r2SCAN+rVV10 run on Mg_4 cluster on bare TiSi₂(001) with the C54 (Strukturbericht) structure, most stable three-dimensional or standing geometry (remark: the thin slab distorts; the surface is metastable, as it has a lower form) finished: shortest Mg-Mg distance within the cluster = 2.92 Å, shortest distance to a surface Si atom = 2.57 Å, net Bader charge on the cluster = 2.64 e, net Hirshfeld spin moment on the cluster = 0.0 μB, adhesion energy against the free cluster frozen in this shape (positive if bound) = 3.91 eV
r2SCAN+rVV10 run on 6-atom magnesium cluster on oxygen-covered Ru(0001) (1/4 monolayer, hcp hollows, 2×2), most stable three-dimensional or standing geometry (remark: the slab's magnetism may be an artefact) finished: shortest Mg-Mg distance within the cluster = 2.94 Å, shortest distance to a surface O atom = 1.96 Å, net Bader charge on the cluster = 5.75 e, net Hirshfeld spin moment on the cluster = 1.2 μB, adhesion energy against the free cluster frozen in this shape (positive if bound) = 10.71 eV
r2SCAN+rVV10 run on Mg_4 on TiN(111):NH, with NH in all sites of the next N layer, lowest-energy flat-lying configuration (remark: an idealized termination) finished: shortest Mg-Mg distance within the cluster = 2.97 Å, shortest distance to a surface N atom = 2.08 Å, net Hirshfeld spin moment on the cluster = 0.6 μB, adhesion energy against the free cluster frozen in this shape (positive if bound) = 5.84 eV
r2SCAN+rVV10 run on a 6-atom Mg cluster on Si(111), with one CH3 on each top Si atom, lowest heaped or upright form (remark: the heaped form may be barely stable, or a saddle) finished: shortest Mg-Mg distance within the cluster = 2.90 Å, shortest distance to a surface H atom = 2.96 Å, net Bader charge on the cluster = 0.15 e, net Hirshfeld spin moment on the cluster = 0.0 μB, adhesion energy against the free cluster frozen in this shape (positive if bound) = 0.51 eV
r2SCAN+rVV10 run on a 2-atom Mg cluster on Ta(110), lowest flat-lying form finished: shortest Mg-Mg distance within the cluster = 3.48 Å, shortest distance to a surface Ta atom = 2.86 Å, net Bader charge on the cluster = 2.04 e, net Hirshfeld spin moment on the cluster = 0.0 μB, adhesion energy against the free cluster frozen in this shape (positive if bound) = 4.53 eV